Computed values

Task: estimate the PET-MAD-S 1.6+D3(BJ) (machine-learned potential) result for CaZn5O6 [P31m].
Answer: bulk modulus K 134 GPa